Computed values

crystal, symmetry, system, method, remark, substitution energy [eV]
La2Ni3IrGe4, Cmm2, "As substituting for Ge (next to 2 Ir and 2 Ni), 1 in 12", GGA-PBEsol, -, -0.19
SnGe4Se2Te3, R3m, "Bi substituting for Se (site 1 of 2), 1 in 8", r²SCAN+SOC, doubtful: it includes the strain energy of another functional's geometry, 1.09